Crystal & System & Theory & Remark & Result \\
\hline
ferroelectric Pca2_1 Hf$_{0.5}$Zr$_{0.5}$O$_{2}$(001) film sandwiched between B-terminated ZrB$_{2}$(0001) electrodes under short-circuit conditions & 8 cation planes thick, ordered alloy, AlB2-type ZrB2 strained to fit the film, abrupt single-domain model, polarization counted from cubic fluorite, planes counted from the interface that the polarization points away from & r2SCAN+rVV10 & not checked against measurements & average cation Bader charge in cation layer 7 2.67 e; average cation Bader charge in cation layer 8 2.47 e \\
α-quartz O$_{2}$Si & Si-site C adjacent to Si-site Mg ($\mathrm{C_{Si}}$–$\mathrm{Mg_{Si}}$), charge -1, spin 1/2, about C1 symmetry, nucleus: Si with 4 O at 1.56 to 1.65 Å, 4.66 Å from the atom with the most spin & HSE06 & - & atomic spin population (Voronoi partitioning) 0.001 electrons \\
bare tungsten(110) & reaction SiMe2Cl2 → SiC2H6* + Cl* + Cl* (SiMe2Cl2 = dichlorodimethylsilane), cell footprint 1.13 nm² & rev-vdW-DF2//r2SCAN+rVV10 & r2SCAN+rVV10 missed its lab check on barriers & activation barrier from the adsorbed state 0.38 eV; transition-state energy referenced to the reactants at infinite separation -0.30 eV \\
gas-phase reaction AsH2(OiPr) → AsH2 + OiPr & - & a collision-limit estimate on ωB97M-V//PBE0-D3(BJ) & not checked against measurements & log10 of an upper bound on the high-pressure rate constant in s⁻¹ at 200 °C -11.9; log10 of an upper bound on the high-pressure rate constant in s⁻¹ at 300 °C -6.6; log10 of an upper bound on the high-pressure rate constant in s⁻¹ at 400 °C -2.9 \\